Calculated properties

Ni3Pt (R-3m) by EAM (force field) -> atomic volume 11.8 Å3/atom
zinc-blende InP (F-43m), -1% biaxial strain in the (001) plane by DFT-PBE -> energy relative to the unstrained structure 1.443 meV atom⁻¹, average in-plane normal stress (+ tensile, − compressive) -0.874 GPa
SrMo2Cr2O9 (I4/mmm) by DFT-r2SCAN -> magnetic moment 0.53 μ_B/atom
HS (P4_12_12) by rev-vdW-DF2 -> elastic stiffness c33 17.68 GPa, elastic stiffness c44 9.45 GPa, Poisson's ratio νH in the Hill approximation 0.278
ordered Si0.5Ge2.5N4 (Pm), -2% biaxial strain in the (010) plane by DFT-PBEsol -> lattice parameter a 7.809 Å, cell length b 3.083 Å, c lattice constant 7.824 Å, density 5.118 g/cc, mean NN distance 1.790 Å, shortest bond length from Si to its first coordination sphere 1.715 Å
Pb3HgSnS5 (I4mm), at 2 GPa by DFT-PBEsol -> lattice parameter a 4.076 Å, c lattice constant 28.41 Å, density 7.748 g/cc, mean NN distance 2.751 Å, shortest bond length from S to its first coordination sphere 2.635 Å, longest center-to-vertex distance in the S coordination polyhedron 3.027 Å
SnWO5 (Pm), -1.5% biaxial strain in the (001) plane by HSE06@PBE -> calculated band gap 2.30 eV
ZrHf2N4 (Pm) by DFT-PBE -> formation energy per atom -1.47 eV per atom
bct C (I4/mmm) by GFN1-xTB (tight binding) (remark: without LO-TO splitting) -> top zone-centre optical mode 1353 1/cm [experiment: C (diamond, Fd-3m): highest zone-centre phonon 1332 cm⁻¹ (single crystal, Raman)]
TiMoVN3 (Imm2) by AM05 -> calculated band gap 0.00 eV
LiOH (P4/nmm), -0.8% uniaxial strain along [110] by r2SCAN+D3(BJ) -> static k value 6.5
Hg3SSeTe (P3m1) by rev-vdW-DF2 (remark: doubtful: it includes the strain energy of another functional's geometry) -> formation energy per atom -0.10 eV per atom